Calculated properties

DFT-LDA gives a substitutional Lu impurity at the Ti site in ramsdellite-type TiO2 (substituted fraction x = 1/8) a total magnetic moment per cell of 0.997 Bohr magnetons and a maximum site-projected spin moment of 0.535 Bohr magnetons.